Crystal	Space group	Method	Result
CrNb₂S₆	C2/m	r2SCAN+rVV10	g(EF) 0.29 per eV per atom
Cd₂O₃Sr	Immm	r2SCAN meta-GGA	volume per atom 14.3 A^3/atom
Ba₃Cu₂Sb₄	C2/m	r2SCAN+rVV10	imaginary part of the interband dielectric function at 3 eV 10; imaginary part of the interband dielectric function at 5 eV 7.0
GeRuS	Pmn2₁	r2SCAN meta-GGA	electron m* (∥ b) 0.46 m_0; me* along a 0.92 m_0; electron effective mass along [001] 2.2 m_0
CsAlVF6	Imma	HSE06 hybrid DFT	theoretical minimum direct band gap 3.54 eV
AsAu₂Cs	Cmcm	r2SCAN+SOC	hole-band spin splitting 0.00 meV; valence-band spin-splitting coefficient α 0.00 eV Å; CB spin splitting 0.00 meV; linear spin-splitting coefficient of the conduction band 0.00 eV Å
Ba₆Pt₂Zn	P3̄1m	r2SCAN meta-GGA	elastic stiffness constant C11 31.3 GPa; elastic stiffness constant C12 13.3 GPa; elastic stiffness constant C13 11.3 GPa; elastic stiffness constant C33 26.8 GPa; elastic stiffness constant C44 8.1 GPa; elastic stiffness constant C15 -1.3 GPa
Hf₅NiSn₃	P6₃/mcm	r2SCAN meta-GGA	optical reflectivity R at 450 nm 48 %; optical reflectivity R at 550 nm 47 %; optical reflectivity R at 633 nm 46 %; optical reflectivity R at 650 nm 46 %
tetragonal BCr₂	-	r2SCAN meta-GGA	imaginary part of the interband dielectric function at 3 eV 22; imaginary part of the interband dielectric function at 5 eV 12
CaIn₂Sc	P4/mmm	r2SCAN meta-GGA	EFG Vzz (Ca) -0.57 ×10²¹ V/m²; quadrupole asymmetry parameter for calcium 0.00; absolute value of the nuclear quadrupole coupling constant of calcium 0.564 MHz; position of the highest-frequency peak in the calcium NQR spectrum 0.121 MHz; EFG Vzz (Sc) 1.69 ×10²¹ V/m²; quadrupole asymmetry parameter for scandium 0.00
Ni₂SnZr₂	P4₂/mnm	r2SCAN meta-GGA	per-atom electron population of the occupied Sn(5p) states 3.0; barycentre of the filled part of the Sn 5p band referenced to the Fermi energy -3.40 eV
CaRhIn4	Cmcm	r2SCAN meta-GGA	worst-axis ρ0λ 22.3 ×10⁻¹⁶ Ω m²
At₂InTl	R3̄m	r2SCAN+rVV10	EFG Vzz (Tl) -0.26 ×10²¹ V/m²; quadrupole asymmetry parameter for thallium 0.00; EFG Vzz (In) 0.117 ×10²¹ V/m²; quadrupole asymmetry parameter for indium 0.00; absolute value of the nuclear quadrupole coupling constant of indium 2.19 MHz; position of the highest-frequency peak in the indium NQR spectrum 0.365 MHz
Al₄AuRhY₂	Amm2	r2SCAN meta-GGA	imaginary part of the interband dielectric function at 3 eV 12; imaginary part of the interband dielectric function at 5 eV 9.1
CF₂Y₂	P3̄m1	r2SCAN+SOC	hole-band spin splitting 0.00 meV; valence-band spin-splitting coefficient α 0.00 eV Å; CB spin splitting 0.00 meV; linear spin-splitting coefficient of the conduction band 0.00 eV Å
Zr6P2S	C2/m	r2SCAN meta-GGA	optical reflectivity R at 450 nm 49 %; optical reflectivity R at 550 nm 50 %; optical reflectivity R at 633 nm 52 %; optical reflectivity R at 650 nm 53 %